Calculated properties

HSE06 run on (001) Cu2 O7 V2 surface (P-1, No. 2), top layer a half-occupied layer of Cu, then O, 2 O and V, from the bulk band edges finished: electron affinity = 4.51 eV
r2SCAN run on YScO3 (R-3), (10-11) surface, ending in O over Sc, from the bulk band edges finished: electron affinity = 0.99 eV
r2SCAN+U run on (11-23) huntite-type LaFe3(BO3)4 surface, top layer O, then 2 O and LaO, from the bulk band edges finished: electron affinity = 4.07 eV
r2SCAN run on (110) Al2 Cu2 S3 Se1 surface (C2, No. 5), top layer Cu, then S and Cu, from the bulk band edges finished: electron affinity = 3.32 eV
r2SCAN run on (010) wurtz-stannite AgCd2GaS4 surface, top layer S, then Ag, from the bulk band edges finished: electron affinity = 4.79 eV
r2SCAN run on (14-50) Ir1 O6 Y3 surface (R-3, No. 148), top layer YO2, then YIrO2, from the bulk band edges finished: electron affinity = 1.11 eV
HSE06 run on (010) Ga1 O4 V1 surface (Cmcm, No. 63), top layer a half-occupied layer of Ga, then 2 O, from the bulk band edges finished: electron affinity = 4.84 eV
r2SCAN+rVV10 run on CsSeCN (Pnma), (010) surface, ending in CsSeCN over CsSeCN, from the bulk band edges finished: electron affinity = 1.08 eV
HSE06 run on CaCTeO5 (Pbca), (010) surface, ending in O over Ca, from the bulk band edges finished: electron affinity = 2.06 eV
HSE06 run on (110) C12H16CaK2N12O16 surface (C2/m, No. 12), top layer 2 H, then 2 O, from the bulk band edges finished: electron affinity = 1.29 eV
r2SCAN run on Sr2MnTe2F2 (P-4m2), (201) surface, ending in Sr over half a plane of F and Te, from the bulk band edges finished: electron affinity = 0.92 eV
r2SCAN+rVV10 run on (001) Cd4 S1 Se2 Te1 surface (I-42m, No. 121), top layer a half-occupied layer of Cd, then 2 Se, from the bulk band edges finished: electron affinity = 4.53 eV
HSE06 run on (210) Ca1 O2 surface (Pna2_1, No. 33), top layer O, then Ca, from the bulk band edges finished: electron affinity = -0.21 eV
r2SCAN+rVV10 run on AsS2 (P21), (21-2) surface, ending in 2 S over half a plane of As4S6, S, AsS (out of AsS2) and AsS, from the bulk band edges finished: electron affinity = 4.34 eV
HSE06 run on TbCuS2 (P21/c), (102) surface, ending in Cu over Tb, from the bulk band edges (remark: 4f levels left out) finished: electron affinity = 3.08 eV
HSE06 run on (02-21) Ba1 Ge7 P12 surface (R-3, No. 148), top layer a half-occupied layer of Ge, then P, from the bulk band edges finished: electron affinity = 3.55 eV
r2SCAN+rVV10 run on (012) Bi1 F3 N2 surface (P2_1/m, No. 11), top layer Bi, then NF, from the bulk band edges finished: electron affinity = 2.18 eV
r2SCAN run on (10-1) α-Na3AlH6 surface, top layer H, then H, from the bulk band edges finished: electron affinity = 1.48 eV
HSE06 run on (001) C12H12HoNaO12 surface (C222_1, No. 20), top layer 2 H (out of CH2), then O, O, O, C (out of CH2) and H, from the bulk band edges (remark: 4f levels left out) finished: electron affinity = 3.01 eV
HSE06 run on (01-12) Ru3 Sb2 Zr2 surface (R3m, No. 160), top layer a half-occupied layer of Ru, then 2 Sb, from the bulk band edges finished: electron affinity = 3.45 eV
r2SCAN+rVV10 run on (110) As1 In2 P1 surface (I-42d, No. 122), top layer As1 In2 P1, then As1 In2 P1, from the bulk band edges finished: electron affinity = 4.65 eV
r2SCAN+rVV10 run on (001) Ag2 Cd1 Se4 Sn1 surface (I-42m, No. 121), top layer a half-occupied layer of Ag, then 2 Se, from the bulk band edges finished: electron affinity = 5.06 eV
HSE06 run on (010) double perovskite LiLa2SbO6 surface, top layer O, then O, from the bulk band edges finished: electron affinity = 1.38 eV
r2SCAN run on (110) Al4 Ca1 O7 surface (C2/c, No. 15), top layer O, then Al, from the bulk band edges finished: electron affinity = 1.70 eV